Simulation summary

mTASK gives RaPbWO6 in P312 an effective mass of electrons of 0.54 m0.
rSCAN predicts that LaCu in No. 194 has a DOS within ~0.2 eV of E_F of 1.220 states/eV per atom and an average Fermi velocity of 3.238 10⁵ m/s.